formula & symmetry & method & result \\
\hline
Ba3LaV3O12 & Cm, #8 & r²SCAN & Bader volume averaged over Ba sites 22.6 Å^3; Bader volume averaged over La sites 19.7 Å^3; Bader volume averaged over V sites 7.4 Å^3; Bader volume averaged over O sites 15.3 Å^3 \\
Ca2Ir3PtGa4 & P-4m2, #115 & r²SCAN & Bader volume averaged over Ca sites 13.3 Å^3; Bader volume averaged over Ir sites 25.6 Å^3; Bader volume averaged over Pt sites 22.7 Å^3; Bader volume averaged over Ga sites 14.0 Å^3 \\